removal of one fluorine atom from an isolated SbF₂Cl molecule to leave SbFCl
functional: B2GP-PLYP-D3(BJ)//ωB97X-D3(BJ)
remark: not checked against measurements
bond dissociation energy at 0 K: 4.76 eV

an O vacancy in amorphous InGaZnO4 (cooled at 3 K/ps)
functional: DD-PBE0
remark: a learned potential made the glass; not checked against measurements
standard deviation over sites of the lowest single-hop barrier (charge +2, the vacancy moves): 0.41 eV

amorphous InGaZnO_x (In/Ga/Zn molar ratio 2/1/1), Ga atom (bonded to 5 O; 2.60 Å from the defect) at interstitial H (charge -1; as a hydroxyl; nearest metals Ga at 2.4 Å, Zn at 2.6 Å, Ga at 2.6 Å, Ga at 2.6 Å and In at 2.9 Å)
functional: HSE06 on r2SCAN geometries
remark: such values missed their lab check; a learned potential made the glass; the structure isn't a minimum in HSE06; metals trap two of the electrons, and in HSE06 such forms are almost never as stable as charge +1; includes a lasting rearrangement of the glass
quadrupole coupling C_Q of ⁷¹Ga: -5.3 MHz

bare TiN (100) substrate, surface Ti atom (bonded to 5 N, and to O of the adsorbate; level with the adsorbate-free surface's top heavy atom; one of 3 alike) beside reacted MeSO3H (split into CH3O2S (on Ti) and OH (on Ti)), coverage 0.86 per nm²
functional: RPBE ΔSCF on r2SCAN+rVV10 geometries
remark: its lab check passed, but had no case like this; other products may be lower
core-level Ti 2p3/2 binding-energy shift (relative to the substrate's own line): 0.36 eV

pristine (0001) facet of α-phase Al₂O₃, reacted SiHMe3 (split into C2H7Si (on Al and O) and CH3 (on Al)), coverage 0.73 per nm²
functional: r2SCAN on r2SCAN+rVV10 geometries
remark: other products may be lower
shift of the vacuum level by the adsorbate (relative to the adsorbate-free surface): -0.10 eV

Si(001)-(2×1):H with a single Sn atom directly beneath the reaction site, reaction H* + H* → H2(g) (recombinative desorption) at neighbouring atoms of two dimers in one row (Si-H and Si-H), 2.36 nm² cell
functional: r2SCAN+rVV10
zero-point correction to the activation barrier: -0.10 eV
zero-point correction to the reaction energy (to the separated products): -0.15 eV

unsupported 8-cation-layer (011) slab cleaved from ferroelectric o-ZrO₂ (Pca21), polar axis c, at -3% biaxial strain, with 1 × (OH⁻ added on the positive face and H⁺ added on the negative face) per 36 Å² cell
functional: r2SCAN+rVV10
remark: not checked against measurements; it may have no barrier to the lower form; rough, as the bare film leaves this phase; only metastable
energy change from the bare film (per pair of charges put on the faces, taking up H2O, negative if favorable): -0.785 eV

β-Si₃N₄(0001) surface with 6.0 NH₂ and 6.0 NH groups per nm², Al atom (in CH5AlN; bonded to N and C, and to 3 N of the surface) of the adsorbed product of the step N-AlMe2* + NH3 → N-AlMe(NH2)* + CH4 (earlier: AlMe3 monomer binds at N-H and loses Me as CH4), coverage 0.67 per nm²
functional: PBEsol ΔSCF on r2SCAN+rVV10 geometries
remark: not checked against measurements; the product may have lower forms
core-level Al 2p3/2 binding-energy shift (relative to Al bonded to 3 C in gaseous AlMe3): -2.42 eV